{"formula": "ordered Zr0.5Ti0.5Si2(010) surface", "sg": "Amm2", "case": "film thickness 7.2 Å", "xc": "PBE", "work function φ [eV]": 4.37}
{"formula": "WSeTe", "case": "Bi substituting for W in a sheet, 1 in 12", "xc": "PBEsol", "work function φ [eV]": 4.63}